Computed values

YC2 (C2/m); N12; density of states N(E) averaged over approximately EF ± 0.2 eV: 0.115 states/eV per atom
Hf2Ta3NbN6 (P-6m2, No. 187); PET-OMAD-S (machine-learned potential) (remark: without LO-TO splitting); highest Γ-point phonon frequency: 646 cm⁻¹
CuNiGe3O8 (Cm, No. 8), (100) in-plane biaxial strain of -2.25%; PET-OMat-S (machine-learned potential) (remark: without LO-TO splitting); highest Γ-point phonon frequency: 718 cm⁻¹
Pt8B3C (P4/mmm, No. 123); r²SCAN; volume per atom: 12.9 Å3/atom
CrMnCoSi (F-43m, No. 216); PBEsol (remark: doubtful); bulk modulus B0: 221 GPa
MgZnHg2S4 (I-42m); HISS; bulk modulus B0: 68 GPa
ZrAuZn4 (P6/mmm, No. 191); HSE12s+SOC; calculated band gap: 0.00 eV
ordered Sc0.5Al0.5N (R3m, No. 160), (11-20) in-plane biaxial strain of -2%; PBEsol; elastic strain energy: 9.999 meV atom⁻¹; mean in-plane normal stress in the tension-positive convention: -6.292 GPa